Computed values

r2SCAN+rVV10 predicts that Gd2NBr3 in P-1 has a Gd 5d orbital occupancy per atom of 1.6, a band center ε_5d − E<sub>VBM</sub> of occupied Gd states of -2.24 eV, a Gd 4f orbital occupancy per atom of 7.1, a band center ε_4f − E<sub>VBM</sub> of occupied Gd states of -3.53 eV, a N 2p orbital occupancy per atom of 4.0 and a band center ε_2p − E<sub>VBM</sub> of occupied N states of -1.07 eV.
r2SCAN meta-GGA predicts that AuRu<sub>2</sub>O<sub>3</sub>F<sub>6</sub> in Cm has an Au 5d orbital occupancy per atom of 9.1, a band center ε_5d − E<sub>VBM</sub> of occupied Au states of -2.80 eV, a Ru 4d orbital occupancy per atom of 5.5, a band center ε_4d − E<sub>VBM</sub> of occupied Ru states of -4.65 eV, an O 2p orbital occupancy per atom of 4.7 and a band center ε_2p − E<sub>VBM</sub> of occupied O states of -4.12 eV.
r2SCAN meta-GGA predicts that K<sub>2</sub>TlCd<sub>2</sub>F<sub>7</sub> in I4/mmm has a Cd 4d orbital occupancy per atom of 9.9, a band center ε_4d − E<sub>VBM</sub> of occupied Cd states of -5.09 eV, a F 2p orbital occupancy per atom of 5.8 and a band center ε_2p − E<sub>VBM</sub> of occupied F states of -1.88 eV.
r2SCAN meta-GGA predicts that La<sub>3</sub>Ni<sub>6</sub>Zn<sub>5</sub> in Immm has a La 5d orbital occupancy per atom of 2.8, an occupied La 5d band centre relative to E<sub>F</sub> of -2.56 eV, a La 4f orbital occupancy per atom of 0.2, an occupied La 4f band centre relative to E<sub>F</sub> of -1.64 eV, a Ni 3d orbital occupancy per atom of 8.9 and an occupied Ni 3d band centre relative to E<sub>F</sub> of -1.79 eV.
r2SCAN meta-GGA predicts that SrMg<sub>2</sub>Ni<sub>9</sub> in R-3m has a Ni 3d orbital occupancy per atom of 8.9 and an occupied Ni 3d band centre relative to E<sub>F</sub> of -1.85 eV.
r2SCAN+rVV10 predicts that FrKSb<sub>3</sub> in Fmmm has a K 3p orbital occupancy per atom of 6.0, an occupied K 3p band centre relative to E<sub>F</sub> of -15.02 eV, a Sb 5s orbital occupancy per atom of 1.7, an occupied Sb 5s band centre relative to E<sub>F</sub> of -9.34 eV, a Sb 5p orbital occupancy per atom of 3.7 and an occupied Sb 5p band centre relative to E<sub>F</sub> of -2.54 eV.
r2SCAN meta-GGA gives Cu3TiTe2Se2 in Cmm2 a Te 5p orbital occupancy per atom of 4.4, an occupied Te 5p band centre relative to E<sub>F</sub> of -2.57 eV, a Se 4p orbital occupancy per atom of 4.7 and an occupied Se 4p band centre relative to E<sub>F</sub> of -3.01 eV.
r2SCAN+U gives KFeB4O6F3 in P21/c an O 2p orbital occupancy per atom of 5.0, a band center ε_2p − E<sub>VBM</sub> of occupied O states of -5.16 eV, a F 2p orbital occupancy per atom of 5.6 and a band center ε_2p − E<sub>VBM</sub> of occupied F states of -5.49 eV.
r2SCAN+rVV10 predicts that NbSbF<sub>10</sub> in P-1 has a F 2p orbital occupancy per atom of 5.5 and a band center ε_2p − E<sub>VBM</sub> of occupied F states of -1.67 eV.
r2SCAN meta-GGA predicts that Cu<sub>6</sub>TiMoSe<sub>8</sub> in P-42m has a Cu 3d orbital occupancy per atom of 9.7, an occupied Cu 3d band centre relative to E<sub>F</sub> of -2.94 eV, a Ti 3d orbital occupancy per atom of 2.9, an occupied Ti 3d band centre relative to E<sub>F</sub> of -2.34 eV, a Mo 4d orbital occupancy per atom of 5.3 and an occupied Mo 4d band centre relative to E<sub>F</sub> of -4.44 eV.
r2SCAN meta-GGA predicts that HfTi<sub>2</sub>Ni<sub>3</sub>PdAs<sub>4</sub> in Pm has a Hf 5d orbital occupancy per atom of 3.2, an occupied Hf 5d band centre relative to E<sub>F</sub> of -3.38 eV, a Ti 3d orbital occupancy per atom of 2.9, an occupied Ti 3d band centre relative to E<sub>F</sub> of -2.31 eV, a Ni 3d orbital occupancy per atom of 8.9 and an occupied Ni 3d band centre relative to E<sub>F</sub> of -2.33 eV.
r2SCAN+rVV10 predicts that BaAg<sub>2</sub>AuBr<sub>8</sub> in P-1 has an Ag 4d orbital occupancy per atom of 9.7, an occupied Ag 4d band centre relative to E<sub>F</sub> of -3.25 eV, a Ba 5p orbital occupancy per atom of 6.0, an occupied Ba 5p band centre relative to E<sub>F</sub> of -12.65 eV, an Au 5d orbital occupancy per atom of 9.2 and an occupied Au 5d band centre relative to E<sub>F</sub> of -4.71 eV.
r2SCAN meta-GGA predicts that ScCoPtSn in F-43m has a Sc 3d orbital occupancy per atom of 2.0, an occupied Sc 3d band centre relative to E<sub>F</sub> of -2.78 eV, a Co 3d orbital occupancy per atom of 7.8, an occupied Co 3d band centre relative to E<sub>F</sub> of -2.52 eV, a Pt 5d orbital occupancy per atom of 9.0 and an occupied Pt 5d band centre relative to E<sub>F</sub> of -4.21 eV.
r2SCAN+rVV10 gives (NH<sub>4</sub>)<sub>2</sub>PO<sub>2</sub>NH<sub>2</sub>S in P-1 a H 1s orbital occupancy per atom of 0.5, a band center ε_1s − E<sub>VBM</sub> of occupied H states of -7.80 eV, a S 3p orbital occupancy per atom of 4.8 and a band center ε_3p − E<sub>VBM</sub> of occupied S states of -0.97 eV.
r2SCAN meta-GGA predicts that KRh<sub>2</sub>P<sub>2</sub> in I4/mmm has a K 3p orbital occupancy per atom of 6.0, an occupied K 3p band centre relative to E<sub>F</sub> of -15.20 eV, a Rh 4d orbital occupancy per atom of 8.2, an occupied Rh 4d band centre relative to E<sub>F</sub> of -4.05 eV, a P 3p orbital occupancy per atom of 3.6 and an occupied P 3p band centre relative to E<sub>F</sub> of -4.52 eV.
r2SCAN+rVV10 predicts that C12H10Cl2Cu2N2 in P21/c has a N 2p orbital occupancy per atom of 3.2, a band center ε_2p − E<sub>VBM</sub> of occupied N states of -5.85 eV, a H 1s orbital occupancy per atom of 0.6, a band center ε_1s − E<sub>VBM</sub> of occupied H states of -7.15 eV, a Cu 3d orbital occupancy per atom of 9.8 and a band center ε_3d − E<sub>VBM</sub> of occupied Cu states of -0.98 eV.